DFT results

Formula & Functional & Remark & sum of migration energy along [1$\bar{1}$0] and any defect formation energy [eV] & sum of migration energy along [11$\bar{4}$] and any defect formation energy [eV] & Activation energy difference relative to bulk diffusion, along the easiest direction [eV] & E$_{a}$,gb(min) − E$_{a}$,bulk + ΔE$_{seg}$ [eV] \\
\hline
Ge diffusion in the Σ9 symmetric tilt grain boundary of fcc Cu with (221) boundary plane and [1$\bar{1}$0] tilt axis & RPBE & the same calculation in r2SCAN missed its lab check & 0.83 & 0.89 & -0.68 & -0.87 \\